With LC-ωPBE, we obtain for a trivalent germanium defect bonded to three oxygen atoms near the boundary between nitrided GeO2 and (001) germanium (5.1 Å into the amorphous GeO2 from interface 1, total charge 0, reaction: Ge• + H2 → Ge-H + H) (remark: one path at one site in one model; the end was held apart, and is no minimum; not checked against measurements) a final-state energy, E_FS, with the bare neutral dangling bond and H2 in the gas phase as the energy zero of 0.94 eV. Calculations on an N(Si)2(Ga) dangling-bond defect near the interfaces of Si3N4 with the polar faces of GaN (1.5 Å into the amorphous Si3N4 from interface 1, the Ga face, (0001), of GaN against Si3N4, total charge 0, reaction: N• + H2 → N-H + H) with LC-ωPBE (remark: one path at one site in one model; the bonds that change differ from those named; the released atom ends up bonded, not free; not checked against measurements) yield a final-state energy, E_FS, with the bare neutral dangling bond and H2 in the gas phase as the energy zero of -0.91 eV and a reaction energy at infinite separation of reactants and products of -0.61 eV. With r2SCAN+rVV10, we obtain for a Si dangling bond back-bonded to three O atoms near the interface of SiO2 on Si0.75Ge0.25(001) strained to Si (3.6 Å into the amorphous SiO2 from interface 2, total charge 0, reaction: Si• + H2 → Si-H + H) (remark: one path at one site in one model; the products have a lower arrangement; the same calculation in HSE06 missed its lab check) a final-state energy, E_FS, with the bare neutral dangling bond and H2 in the gas phase as the energy zero of 0.29 eV.